We ran DFT (PBEsol) on RhAs2 (Pa-3) and found that its average volume per atom is 17 Å^3/atom.